[DFT (PBEsol)] Na2ZnSiSe4 (I-4), (100) surface, 16.6 Å film: computed minimum direct energy gap = 2.213 eV
[HSE12s] perovskite ZnGeO3 (Pnma, no. 62): computed minimum direct energy gap = 4.507 eV
[HSE06 hybrid DFT] (11-20) NiSiP2 surface (P3m1, no. 156), 5.2 Å thick film (remark: doubtful): computed minimum direct energy gap = 0.639 eV
[HSE06 hybrid DFT] (001) trirutile Ta2ZnO6 surface, 13.7 Å thick film: computed minimum direct energy gap = 4.169 eV [expt.: bulk Ta2ZnO6 (Pbcn): band gap 4.36 eV]
[HSE06 hybrid DFT] (100) CaRbSb surface (P4/nmm, no. 129), 16.0 Å thick film: computed minimum direct energy gap = 1.775 eV
[HSE06 hybrid DFT] (100) ordered AgCl0.5Br0.5 surface (Fmm2, no. 42), 5.6 Å thick film: computed minimum direct energy gap = 3.235 eV
[HSE06 hybrid DFT] half-Heusler CdNaAs: computed minimum direct energy gap = 0.245 eV
[HSE06+D3] ordered In0.875Ga0.125Se (R3m, no. 160): computed minimum direct energy gap = 1.266 eV
[HISS] Cs2TeCl4Br2 (I4/mmm): computed minimum direct energy gap = 3.635 eV, orientationally averaged effective hole mass (harmonic average) = 1.473 m_e
[HSE06 hybrid DFT] (001) Zr5Se4 surface (I4/m, no. 87), 3.6 Å thick film: computed minimum direct energy gap = 0.351 eV
[HSE06 hybrid DFT] (100) CdSe surface (Pmmn, no. 59), 6.5 Å thick film: computed minimum direct energy gap = 2.300 eV [expt.: bulk CdSe (hexagonal, P63mc): band gap 1.7 eV]
[HSE06 hybrid DFT] Pb6S2SeTe3 (C2/m): computed minimum direct energy gap = 1.044 eV
[WC] (001) CdTlBr3 surface (Pnma, no. 62), 22.8 Å thick film: computed minimum direct energy gap = 2.839 eV
[GW (G0W0@r2SCAN)] (311) Si-I surface, slab thickness 9.8 Å, H-passivated: computed minimum direct energy gap = 2.611 eV [expt.: bulk Si (diamond, Fd-3m): smallest direct gap 3.4 eV (approximate)]
[DFT-LDA] (010) GeSi5 surface (P21/m, no. 11), slab thickness 3.9 Å, H-passivated: computed minimum direct energy gap = 2.045 eV
[HSE06 hybrid DFT] (010) InZnNO surface (Pmc21, no. 26), 17.4 Å thick film: computed minimum direct energy gap = 1.235 eV